- Li5US5 (space group C2/m, #12): r2SCAN shifted to the HSE06 gap refractive index at 589 nm (at 23° from a) 2.35, refractive index at 589 nm (along b) 2.38, refractive index at 589 nm (at 43° from c) 2.40
- CsS2 (space group I-42d, #122): r2SCAN+rVV10 electron effective mass 2.00 m_e
- Ca2ScRh5Ge2 (space group P4/mbm, #127): r²SCAN reflectance (450 nm) 38 %, reflectance (550 nm) 47 %, reflectance (633 nm) 52 %, reflectance (650 nm) 52 %
- Ca5SnS6 (space group C2/m, #12): r²SCAN elastic constant (C46) 12.0 GPa
- Ba4Mn3AmO12 (space group R-3m, #166): r2SCAN+U mean Bader basin volume (Ba) 22.5 Å³, mean Bader basin volume (Mn) 6.6 Å³, mean Bader basin volume (Am) 14.7 Å³, mean Bader basin volume (O) 12.8 Å³
- Zr2Rh (space group I4/mcm, #140): r²SCAN electrons per atom (filled shells, Zr 4d) 3.0, band centre from the Fermi level (filled shells, Zr 4d) -1.74 eV, electrons per atom (filled shells, Rh 4d) 8.3, band centre from the Fermi level (filled shells, Rh 4d) -3.14 eV
- KLiZnO2 (space group C2/m): r²SCAN electrons per atom (filled shells, K 3p) 5.9, band centre from the valence band top (filled shells, K 3p) -12.96 eV, electrons per atom (filled shells, Zn 3d) 9.9, band centre from the valence band top (filled shells, Zn 3d) -4.81 eV, electrons per atom (filled shells, O 2p) 5.4, band centre from the valence band top (filled shells, O 2p) -1.78 eV
- Tl3V2F7 (space group I4/mmm, #139): r2SCAN+U theoretical least direct gap 1.15 eV, theoretical band gap with spin-orbit coupling 0.95 eV
- CaYMo2O6 (space group Pm, #6): r2SCAN+U electron effective mass 5.50 m_e
- In2SnSbTe4 (space group P2/m, #10): r2SCAN+rVV10 electrons per atom (filled shells, Te 5p) 4.2, band centre from the Fermi level (filled shells, Te 5p) -3.19 eV
- α-NaOH (space group Cmcm, #63): r2SCAN+rVV10 (remark: elastically unstable) density 2.17 g/cm³ [observed: density 2.03 g/cm³]
- Rb4NaNp3O12 (space group I4/mmm): r2SCAN+U formation energy -2.65 eV/atom
- ZrTa3Ga2 (space group Fmm2): r²SCAN elastic constant (C11) 325 GPa, elastic constant (C12) 97.8 GPa, elastic constant (C13) 114 GPa, elastic constant (C22) 333 GPa, elastic constant (C23) 102 GPa, elastic constant (C33) 311 GPa
- Ta2Ni3Al (space group P6_3/mmc, #194): r²SCAN nearest neighbours (Ni–Ni) 2.37 Å, nearest neighbours (Ni–Al) 2.41 Å, nearest neighbours (Ta–Ni) 2.79 Å
- K3NaMgCl6 (space group R-3c, #167): r2SCAN+rVV10 electron mass (in the ab plane) 0.44 m_e, electron mass (along c) 0.42 m_e
- ZnMoF5 (space group C2/c, #15): r2SCAN+U shifted to the HSE06 gap onset of direct absorption at 1 per μm 4.91 eV, theoretical onset above band gap 1.00 eV, onset of direct absorption at 10 per μm 7.16 eV, direct absorption at 589 nm 0.00 per μm, efficiency of an ideal solar cell 0.5 μm thick by direct absorption 0.0 %
- V12GaAs3 (space group Pmmm, #47): r²SCAN electrons per atom (filled shells, As 4s) 1.5, band centre from the Fermi level (filled shells, As 4s) -12.48 eV, electrons per atom (filled shells, As 4p) 3.8, band centre from the Fermi level (filled shells, As 4p) -4.83 eV
- LiCuUS4 (space group Imm2): r²SCAN theoretical least direct gap 0.46 eV, theoretical band gap with spin-orbit coupling 0.29 eV
- SmRu2Ge2 (space group I4/mmm): r²SCAN states at the Fermi level 0.43 per eV per atom
- CoFeS3 (space group Cmc2_1, #36): r²SCAN volume 13.4 Å³/atom
- Sr2Cu2CoAlO7 (space group Ima2): HSE06 sizes of the largest moments within atomic spheres (Co) 2.85 μB, sizes of the largest moments within atomic spheres (Cu) 0.70 μB, sizes of the largest moments within atomic spheres (O) 0.22 μB
- fluorite-type RaF2: r2SCAN shifted to the HSE06 gap onset of direct absorption at 10 per μm 8.77 eV, direct absorption at 589 nm 0.00 per μm, efficiency of an ideal solar cell 0.5 μm thick by direct absorption 0.0 %
- C20H20N6O8Zn (space group P-1, #2): r2SCAN+rVV10 bulk over shear modulus 2.67, longitudinal sound speed 4.92 km/s, transverse sound speed 2.46 km/s, mean sound speed 2.76 km/s, Debye temperature 400 K, minimum lattice thermal conductivity 1.3 W/(m K)
- InSn2Bi (space group I4/mmm, #139): r2SCAN+rVV10 theoretical band gap 0.00 eV
- Fe2(CO3)3 (space group R3, #146): r2SCAN+U electrons per atom (filled shells, Fe 3d) 5.7, band centre from the valence band top (filled shells, Fe 3d) -5.88 eV, electrons per atom (filled shells, C 2p) 1.4, band centre from the valence band top (filled shells, C 2p) -6.07 eV, electrons per atom (filled shells, O 2p) 4.8, band centre from the valence band top (filled shells, O 2p) -3.40 eV
- ScNi4Ir (space group F-43m, #216): r2SCAN with spin–orbit coupling orbital moments (spins along a, Sc) -0.003 μB, orbital moments (spins along a, Ni) 0.016 μB, orbital moments (spins along a, Ir) 0.129 μB
- C20H30MnN16O4S2 (space group P-1, #2): r2SCAN+rVV10 field gradient Vzz (Mn) -1.41 ×10²¹ V/m², field gradient's asymmetry (Mn) 0.15, quadrupole coupling size (Mn) 11.2 MHz, highest NQR line (Mn) 3.35 MHz, field gradient Vzz (S) 20.8 ×10²¹ V/m², field gradient's asymmetry (S) 0.04
- SrMg2ZnF8 (space group Cmmm): r²SCAN quadrupole coupling size (Mg) 6.68 MHz, highest NQR line (Mg) 1.85 MHz, field gradient Vzz (Zn) 2.89 ×10²¹ V/m², field gradient's asymmetry (Zn) 0.82, quadrupole coupling size (Zn) 8.53 MHz, highest NQR line (Zn) 2.32 MHz
- Rh2GeAs (space group Pmn2_1, #31): r²SCAN interband ε2 (3 eV) 17, interband ε2 (5 eV) 12
- Ca3Mn3N5 (space group P-1, #2): r²SCAN bulk over shear modulus 2.16, longitudinal sound speed 6.45 km/s, transverse sound speed 3.45 km/s, mean sound speed 3.86 km/s, Debye temperature 484 K, minimum lattice thermal conductivity 1.3 W/(m K)
- Ti2Sb (space group I4/mmm, #139): r²SCAN nearest neighbours (Ti–Sb) 2.77 Å, nearest neighbours (Ti–Ti) 2.79 Å
- C2H8ONI (space group P-1, #2): r2SCAN+rVV10 field gradient Vzz (O) -17.0 ×10²¹ V/m², field gradient's asymmetry (O) 0.88, quadrupole coupling size (O) 10.5 MHz, highest NQR line (O) 2.84 MHz, field gradient Vzz (N) 1.95 ×10²¹ V/m², field gradient's asymmetry (N) 0.56